{"compound": "AgInZrTe3", "space_group": "P21/m", "system": "(010) surface, 10.2 Å film", "method": "r²SCAN", "surface energy σ [J m-2]": 0.4}